Simulation summary

PBE0-D3(BJ)//ωB97X-D3(BJ) predicts that F⁺ fragment ion production via e⁻ + TaF2 → TaF + F⁺ + 2e⁻ in the gas phase (remark: not checked against measurements; a ground state's spin is unsure) has an Eth (thermochemical, 0 K) of 24.08 eV.
PBE0-D3(BJ)//ωB97X-D3(BJ) gives the gas-phase ion-pair formation e⁻ + SnH3(OiPr) → SnH2(OiPr)⁺ + H⁻ + e⁻ (remark: not checked against measurements) an Eth (thermochemical, 0 K) of 9.54 eV.
PBE0-D3(BJ)//ωB97X-D3(BJ) gives the gas-phase dissociative ionization e⁻ + 1,4-C6H4F2 → C6H4F (SMILES Fc1cc[c]cc1) + F⁺ + 2 e⁻ (parent molecule: 1,4-difluorobenzene) an Eth (thermochemical, 0 K) of 22.79 eV.
B2GP-PLYP-D3(BJ)//ωB97X-D3(BJ) predicts that the gas-phase dissociative ionization e⁻ + Si(NMe2)2(NEtMe) → Si(NMe2)(NEtMe) + NMe2⁺ + 2 e⁻ (remark: not checked against measurements; a ground state's spin is unsure; the ion is taken intact, though it has a lower isomer) has an Eth (thermochemical, 0 K) of 10.82 eV.
CCSD(T)//ωB97X-D3(BJ) gives the gas-phase DEA reaction e⁻ + TiO → Ti + O⁻ (remark: not checked against measurements; some of this molecule's thresholds have a large triples correction; a ground state's spin is unsure) an Eth (thermochemical, 0 K) of 5.43 eV.
r2SCAN-D4//ωB97X-D3(BJ) predicts that the gas-phase dissociative ionization e⁻ + RhMe(CO) → Rh(CO)⁺ + CH3 + 2 e⁻ (remark: not checked against measurements) has an Eth (thermochemical, 0 K) of 10.31 eV.
PBE0-D3(BJ)//ωB97X-D3(BJ) predicts that the gas-phase ion-pair formation e⁻ + PdCp(allyl) → Pd(allyl)⁺ + Cp⁻ + e⁻ (remark: not checked against measurements) has an Eth (thermochemical, 0 K) of 7.73 eV.
r2SCAN-D4//ωB97X-D3(BJ) predicts that the gas-phase ion-pair dissociation e⁻ + BHI → BH⁺ + I⁻ + e⁻ (remark: not checked against measurements) has an Eth (thermochemical, 0 K) of 9.73 eV.
CCSD(T)//ωB97X-D3(BJ) gives the gas-phase ion-pair formation e⁻ + TaMeCl3 → TaMeCl2⁺ + Cl⁻ + e⁻ (remark: not checked against measurements) an Eth (thermochemical, 0 K) of 8.22 eV.
CCSD(T)//ωB97X-D3(BJ) predicts that the gas-phase ion-pair formation e⁻ + SiH2Et2 → SiH2Et⁻ + C2H5⁺ + e⁻ (remark: not checked against measurements) has an Eth (thermochemical, 0 K) of 10.51 eV.
ωB97M-V//ωB97X-D3(BJ) gives the gas-phase dissociative ionization e⁻ + CoF2(NH2) → CoF2⁺ + NH2 + 2 e⁻ (remark: not checked against measurements) an Eth (thermochemical, 0 K) of 12.76 eV.
PBE0-D3(BJ)//ωB97X-D3(BJ) predicts that dissociative electron attachment to gas-phase WO2Br yielding O⁻ and WOBr (remark: not checked against measurements) has an Eth (thermochemical, 0 K) of 5.56 eV.
r2SCAN-D4//ωB97X-D3(BJ) gives the gas-phase reaction e + Si(SiH3)2 → SiH3⁺ + Si(SiH3) + 2e (remark: not checked against measurements) an Eth (thermochemical, 0 K) of 10.88 eV.
CCSD(T)//ωB97X-D3(BJ) gives the gas-phase dissociative electron attachment e⁻ + Ge(SH) → Ge⁻ + SH (remark: not checked against measurements) an Eth (thermochemical, 0 K) of 1.99 eV.
PBE0-D3(BJ)//ωB97X-D3(BJ) predicts that the gas-phase ion-pair process e⁻ + Si(SiH3)Cl → SiCl⁺ + SiH3⁻ + e⁻ (remark: not checked against measurements) has an Eth (thermochemical, 0 K) of 8.51 eV.
ωB97M-V//ωB97X-D3(BJ) gives I⁺ fragment ion production via e⁻ + CH2I2 → CH2I + I⁺ + 2e⁻ in the gas phase an Eth (thermochemical, 0 K) of 12.41 eV.
r2SCAN-D4//ωB97X-D3(BJ) gives the S⁺ + Br⁻ ion-pair channel in gas-phase electron–SBr collisions (remark: not checked against measurements) an Eth (thermochemical, 0 K) of 9.74 eV.
PBE0-D3(BJ)//ωB97X-D3(BJ) gives the gas-phase dissociative ionization e⁻ + SiH3(StBu) → SiH3⁺ + StBu + 2 e⁻ (remark: not checked against measurements) an Eth (thermochemical, 0 K) of 11.74 eV.
CCSD(T)//ωB97X-D3(BJ) predicts that electron-impact polar dissociation of Au(PF3) gas to PF3⁻ + Au⁺ (remark: not checked against measurements) has an Eth (thermochemical, 0 K) of 10.36 eV.
ωB97M-V//ωB97X-D3(BJ) predicts that the AsCl(SH)⁺ + Cl + 2e⁻ channel in electron ionization of gaseous AsCl2(SH) (remark: not checked against measurements) has an Eth (thermochemical, 0 K) of 11.08 eV.
CCSD(T)//ωB97X-D3(BJ) gives the reaction Al(SH)3(g) + e⁻ → Al(SH)2⁻(g) + SH(g) (remark: not checked against measurements) an Eth (thermochemical, 0 K) of 1.94 eV.
CCSD(T)//ωB97X-D3(BJ) predicts that the gas-phase dissociative electron attachment e⁻ + NHSiMe3 → (CH3)3SiN + H⁻ (parent molecule: trimethylsilylaminyl radical) (remark: not checked against measurements) has an Eth (thermochemical, 0 K) of 3.36 eV.
B2GP-PLYP-D3(BJ)//ωB97X-D3(BJ) gives the gas-phase dissociative ionization e⁻ + GeMe3(OSiMe3) → GeMe2(OSiMe3)⁺ + CH3 + 2 e⁻ (remark: not checked against measurements) an Eth (thermochemical, 0 K) of 9.54 eV.
PBE0-D3(BJ)//ωB97X-D3(BJ) predicts that the gas-phase ion-pair formation e⁻ + TaCl4(StBu) → TaCl3(StBu)⁺ + Cl⁻ + e⁻ (remark: not checked against measurements) has an Eth (thermochemical, 0 K) of 6.61 eV.
PBE0-D3(BJ)//ωB97X-D3(BJ) gives the gas-phase ion-pair formation e⁻ + MoS3 → MoS2⁺ + S⁻ + e⁻ (remark: not checked against measurements; the double hybrid and the other functionals disagree) an Eth (thermochemical, 0 K) of 10.22 eV.
B2GP-PLYP-D3(BJ)//ωB97X-D3(BJ) predicts that gas-phase negative ion formation via e⁻ + BH2(OH) → BH(OH)⁻ + H (remark: not checked against measurements) has an Eth (thermochemical, 0 K) of 4.40 eV.
B2GP-PLYP-D3(BJ)//ωB97X-D3(BJ) gives the gas-phase dissociative electron attachment e⁻ + HfCpMe → HfMe + Cp⁻ (remark: not checked against measurements) an Eth (thermochemical, 0 K) of 2.63 eV.
ωB97M-V//ωB97X-D3(BJ) gives the gas-phase ion-pair formation e⁻ + AlMePh → AlPh⁺ + CH3⁻ + e⁻ (remark: not checked against measurements) an Eth (thermochemical, 0 K) of 9.29 eV.
PBE0-D3(BJ)//ωB97X-D3(BJ) predicts that the gas-phase dissociative electron attachment e⁻ + Ga(CH2SiMe3)Cl2 → GaCl2 + CH2SiMe3⁻ (remark: not checked against measurements) has an Eth (thermochemical, 0 K) of 2.48 eV.
PBE0-D3(BJ)//ωB97X-D3(BJ) predicts that gas-phase negative ion formation via e⁻ + RhCl(PF3) → Rh(PF3)⁻ + Cl (remark: not checked against measurements; a ground state's spin is unsure) has an Eth (thermochemical, 0 K) of 1.97 eV.
r2SCAN-D4//ωB97X-D3(BJ) gives the gas-phase ion-pair formation e⁻ + SO2Br2 → SO2Br⁺ (rearranged) + Br⁻ + e⁻ (remark: not checked against measurements) an Eth (thermochemical, 0 K) of 8.58 eV.
ωB97M-V//ωB97X-D3(BJ) predicts that the gas-phase dissociative ionization e⁻ + Al(CH2Ph)Cl2 → Al(CH2Ph)Cl + Cl⁺ + 2 e⁻ (remark: not checked against measurements) has an Eth (thermochemical, 0 K) of 18.12 eV.